Simulation summary

monoclinic HfO2, C(O)–Ti(Hf) complex, charge -1, spin 1/2, on the O site with 4 Hf at a mean 2.20 Å, about C1 symmetry, nucleus: Hf with 6 O at 2.03 to 2.28 Å and 1 C at 2.25 Å, 2.25 Å from the atom with the most spin by PBEsol on HSE06 geometries (remark: this charge is never the stable one) => net spin within the atom's Voronoi cell 0.026 electrons
4H-SiC in P63mc, no. 186, O(C)–Si(C) complex, 4H polytype, charge +1, spin 1/2, on the hexagonal site of C and the quasi-cubic site of C, about Cs symmetry, nucleus: Si with 4 Si at 2.15 to 2.20 Å, part of the defect, 3.12 Å from the atom with the most spin by PBEsol on HSE06 geometries (remark: this charge is never the stable one) => net spin within the atom's Voronoi cell 0.011 electrons
diamond cubic Si in Fd-3m, no. 227, Zn(Si)–Cr(i) complex, charge 0, spin 2, about Cs symmetry, nucleus: Si with 4 Si at 2.33 to 2.42 Å and 1 Cr at 2.54 Å, 2.54 Å from the atom with the most spin, mean of 2 alike by HSE06 => net spin within the atom's Voronoi cell 0.064 electrons, s contribution to the site's PAW-sphere spin magnetisation -0.003 electrons, l = 1 component of the spin population in the atom's PAW sphere 0.009 electrons, d-orbital spin population in the atom's PAW sphere 0.007 electrons